Simulation summary

According to DFT-PBEsol, zinc(II) fluoride (Pnma) (under 2.5 GPa) has a ΔH relative to the rutile-type structure of 102.3 meV atom⁻¹.